rev-vdW-DF2//r²SCAN+rVV10 predicts that the reaction HfCp2Me2 → Hf(C5H5)Me2* + C5H5* (HfCp2Me2 = bis(cyclopentadienyl)dimethylhafnium) at a full inhibitor layer of acetic acid (bound by AcOH → C2H3O2* + ½ H2; 7.6 per nm²) on bare Ru(0001) surface (1.57 nm² of surface per supercell) (remark: not checked against measurements; a structure isn't fully relaxed; a surface atom is drawn up, over an unknown barrier; the inhibitors move aside, over an unknown barrier; the top may be a constrained point on the way into the layer) has a transition-state energy relative to the separated reactants of 6.42 eV.
transition-state theory on r²SCAN+rVV10 predicts that the reaction RuCpEt(CO)2 → Ru(C5H5)(CO)2* + Et* (RuCpEt(CO)2 = dicarbonyl(cyclopentadienyl)(ethyl)ruthenium) on clean TiN (100) facet (1.16 nm² periodic slab, gas held at 10 Pa) (remark: this method missed its lab check on sticking probabilities; a structure isn't fully relaxed) has an activation energy for reaction out of the adsorbed state from the Arrhenius equation at 250 °C of 1.43 eV, a log₁₀ of the Arrhenius prefactor for the surface reaction starting from the adsorbed state, in s⁻¹, at 250 °C of 15.3, a log10 of the first-order rate constant for reaction of the adsorbed species, in s⁻¹, at 250 °C of 1.5, a log10 of the reverse rate constant in s⁻¹ at 250 °C of -6.0 and a log10 of the reactive sticking coefficient at 250 °C of -1.4.
transition-state theory on ωB97M-V//r²SCAN+rVV10 predicts that H2 adsorbed on methylated amorphous SiO2 (a model of SiOCH), with 2.8 Si-CH3 and 1.4 OH per nm², carrying the product of O-H* + Mo(PhEt)2 → O-Mo(PhEt)(PhEt·H)* (1.45 nm² periodic slab, gas held at 10 Pa) (remark: not checked against measurements; one patch of a glass that a learned potential made; the precursor's own reaction is doubtful; the slab may have a lower form) has a lg θ_eq for molecular adsorption at 250 °C, with no reactions considered of -7.7.
RPBE//r²SCAN+rVV10 predicts that the reaction MoOF4 → MoF4* + O* on bare cubic TaN(100), distorted (1.54 nm² of surface per supercell) (remark: not checked against measurements; a structure isn't fully relaxed; its electronic state is in doubt; other bonds change too; the ideal slab's distortion is peculiar to this cell) has a final-state energy with products adsorbed, relative to reactants at infinite separation of -4.47 eV.
rev-vdW-DF2//r²SCAN+rVV10 predicts that HfCl4 adsorbed on a full inhibitor layer of butyltrihydroxysilane (bound by Si(nBu)(OH)3 + OH* → SiC4H11O3* + H2O; 4.2 per nm²) on amorphous HfO2 with 6.7 OH per nm² (1.19 nm² cell) (remark: not checked against measurements; includes a rearrangement of the surface; one patch of a glass that a learned potential made; the reference layer relaxed to a lower form) has a molecular adsorption energy (negative if bound) of -0.45 eV.
transition-state theory on r²SCAN+rVV10 gives the reaction O-[C4H12NSi]* + Hf(NMe2)4 → O-Hf(NMe2)3* + [C4H12NSi]NMe2 (Hf(NMe2)4 = tetrakis(dimethylamido)hafnium) at a full inhibitor layer of bis(dimethylamino)dimethylsilane (bound by SiMe2(NMe2)2 + H* → SiC4H12N* + C2H7N; 1.9 per nm²) on OH-terminated disordered RuO2 layer on Ru(0001) at 3.8 OH/nm², modelling native ruthenium oxide (1.57 nm² periodic slab, gas held at 10 Pa) (remark: not checked against measurements; from a constrained structure, not a true saddle; one patch of a glass that a learned potential made; with estimated vibrations) a log₁₀ of the Arrhenius prefactor for the surface reaction starting from the adsorbed state, in s⁻¹, at 250 °C of 13.1 and a log10 of the first-order rate constant for reaction of the adsorbed species, in s⁻¹, at 250 °C of 2.2.
transition-state theory on HSE06-D3(BJ)//r²SCAN+rVV10 gives the reaction MoCl5 → MoCl4* + Cl* on (0001)-oriented hexagonal La2O3 with a hydroxyl-terminated surface carrying 10.0 OH sites per nm² (1.20 nm² periodic slab, gas held at 10 Pa) (remark: r2SCAN+rVV10 missed its lab check on sticking probabilities; a higher saddle may lie on the way; a lower path may exist; other bonds change too; the slab has a lower form; the surface has many forms, and lower ones may exist) a log10 of the reverse rate constant in s⁻¹ at 250 °C of 9.4.
rev-vdW-DF2//r²SCAN+rVV10 predicts that the reaction Hf(NMe2)4 → C8H23HfN4* + H* (by C-H scission; Hf(NMe2)4 = tetrakis(dimethylamido)hafnium) at a full inhibitor layer of acetic acid (bound by AcOH → C2H3O2* + ½ H2; 7.2 per nm²), less one molecule per cell, on bare Pt(111) surface (1.67 nm² of surface per supercell) (remark: not checked against measurements; a product has no bond to the surface, and might desorb) has a final-state energy with products adsorbed, relative to reactants at infinite separation of 0.29 eV.
rev-vdW-DF2//r²SCAN+rVV10 predicts that the reaction RuCp2 → C10H9Ru* + H* (by C-H scission; RuCp2 = bis(cyclopentadienyl)ruthenium) on bare Ir(111) surface (1.02 nm² of surface per supercell) (remark: not checked against measurements) has a reaction energy from the separated reactants to the adsorbed products, with the surface annealed of -1.89 eV.
transition-state theory on ωB97M-V//r²SCAN+rVV10 gives the reaction Mo(CO)6 → MoC6O6(NH2)* (in which the surface's Si-N bond parts, with what it took from the surface in brackets) at a full inhibitor layer of octylphosphonic acid (bound by OctPO3H2 + NH2* → PC8H18O3* + NH3; 4.3 per nm²) on a-Si3N4 with an areal density of 4.3 per nm² for NH2 and 4.3 per nm² for NH (1.16 nm² periodic slab, gas held at 10 Pa) (remark: not checked against measurements; from a constrained structure, not a true saddle; its edge-sharing tetrahedra may be unusually reactive; one patch of a glass that a learned potential made; other bonds change too; the slab has a lower form; with estimated vibrations) a log10 of the first-order rate constant for reaction of the adsorbed species, in s⁻¹, at 250 °C of -67.9.
rev-vdW-DF2//r²SCAN+rVV10 predicts that the reaction Si(OH)(OtBu)3 → Si(OH)(OtBu)2* + OtBu* (Si(OH)(OtBu)3 = tris(tert-butoxy)(hydroxy)silane) at a full inhibitor layer of (dimethylamino)trimethylsilane (bound by SiMe3(NMe2) → SiC5H14N* + ½ H2; 2.0 per nm²) on bare W(110) surface (1.48 nm² of surface per supercell) (remark: not checked against measurements; from a constrained structure, not a true saddle; the inhibitors move aside, over an unknown barrier) has a transition-state energy relative to the separated reactants of 6.12 eV, an activation energy from the adsorbed state of 6.90 eV and a change in transition-state energy on inhibition, inhibited minus uninhibited, most favourable site on each surface of 7.61 eV.
transition-state theory on r²SCAN+rVV10 predicts that the reaction Mo(CO)6 → Mo(CO)5* + CO on (0001) facet of wurtzite-type ZnO bearing 5.6 bridging hydroxyl (OH) groups per square nanometer (1.08 nm² periodic slab, gas held at 10 Pa) (remark: not checked against measurements; the polar slab has an unscreened field) has an Arrhenius-form activation energy for release of the gaseous product from the surface at 250 °C of 0.25 eV, a log10 of the prefactor of desorption of the gaseous product in s⁻¹ at 250 °C of 14.9 and a common logarithm of k_des in s⁻¹ for the volatile product at 250 °C of 12.5.
r²SCAN+rVV10 gives the reaction HfCp(NMe2)3 → C11H22HfN3* + H* (by C-H scission; HfCp(NMe2)3 = (cyclopentadienyl)tris(dimethylamido)hafnium) at a full inhibitor layer of isopropanol (bound by iPrOH → C3H7O* + ½ H2; 3.4 per nm²) on bare Cu(111) surface (1.48 nm² of surface per supercell) (remark: the inhibitors move aside, over an unknown barrier) a Bader partial charge on the reacting Cu atom in the transition-state structure of -0.06 e, a Bader partial charge on the reacting C atom in the transition-state structure of 0.55 e and a Bader partial charge on the reacting H atom in the transition-state structure of -0.26 e.
optB88-vdW//r²SCAN+rVV10 gives HfCl4 adsorbed on a full inhibitor layer of butylphosphonic acid (bound by BuPO3H2 + OH* → PC4H10O3* + H2O; 1.4 per nm²), less one molecule per cell, on amorphous WO3, OH coverage 4.1 nm⁻² (native WOx model) (1.46 nm² of surface per supercell) (remark: not checked against measurements; one patch of a glass that a learned potential made) a molecular adsorption energy (negative if bound) of -1.14 eV.
transition-state theory on rev-vdW-DF2//r²SCAN+rVV10 gives the reaction Mo(PhEt)2 → Mo(PhEt)* + PhEt* (Mo(PhEt)2 = bis(ethylbenzene)molybdenum) on bare Co(0001) (1.47 nm² cell, gas at 10 Pa) (remark: this method missed its lab check on sticking probabilities; from a constrained structure, not a true saddle; with estimated vibrations) a log10 of the reverse rate constant in s⁻¹ at 250 °C of -0.4.
r²SCAN+rVV10 gives trimethylindium adsorbed on a full inhibitor layer of aniline (bound by aniline + OH* → C6H6N* + H2O; 4.5 per nm²), less one molecule per cell, on amorphous Al2O3 with 7.2 OH per nm² (1.11 nm² cell) (remark: one patch of a glass that a learned potential made; the slab has a lower form) a d_min(C_molecule–Al_surface) of 2.49 Å, a Δz of the precursor's In from the undisturbed layer's top heavy atom, positive above it of -0.6 Å and a q_Bader of the adsorbed molecule of -0.03 e.